DFT results

Q: What does r2SCAN+rVV10 give for HgZn3Te4 (space group No. 31)?
A: The avg. Bader charge (Hg) is 0.17 e, the avg. Bader charge (Zn) is 0.60 e and the avg. Bader charge (Te) is -0.49 e.

Task: estimate the r²SCAN result for GdSiO (space group No. 166).
Answer: avg. Bader charge (Gd) 1.97 e, avg. Bader charge (Si) -0.58 e and avg. Bader charge (O) -1.39 e

Q: What does r2SCAN+rVV10 give for CsK2MoS4 (space group No. 42)?
A: The avg. Bader charge (Cs) is 0.79 e, the avg. Bader charge (K) is 0.82 e, the avg. Bader charge (Mo) is 1.55 e and the avg. Bader charge (S) is -1.00 e.

Q: What does r²SCAN give for LaAu11Ga (space group No. 12)?
A: The avg. Bader charge (La) is 1.83 e, the avg. Bader charge (Au) is -0.24 e and the avg. Bader charge (Ga) is 0.77 e.

Task: estimate the r²SCAN result for LaSc2Fe (space group No. 123).
Answer: avg. Bader charge (La) -0.24 e, avg. Bader charge (Sc) 1.13 e and avg. Bader charge (Fe) -2.01 e

Q: What does r²SCAN give for NaLi5Cl6 (space group C2/m)?
A: The avg. Bader charge (Na) is 0.87 e, the avg. Bader charge (Li) is 0.92 e and the avg. Bader charge (Cl) is -0.91 e.

Q: What does r2SCAN+U give for ZnCrF5 (space group No. 14)?
A: The avg. Bader charge (Zn) is 1.56 e, the avg. Bader charge (Cr) is 2.09 e and the avg. Bader charge (F) is -0.73 e.

Q: What does r2SCAN+rVV10 give for Na2PdBr5 (space group Cmcm)?
A: The avg. Bader charge (Na) is 0.87 e, the avg. Bader charge (Pd) is 0.63 e and the avg. Bader charge (Br) is -0.47 e.